BN (boron nitride) (space group F-43m, no. 216), antisite B on the N sublattice, q = +4, C3v | PBEsol at r2SCAN's lattice | average distance between the defect B atom and 3 neighboring N atoms 1.582 angstrom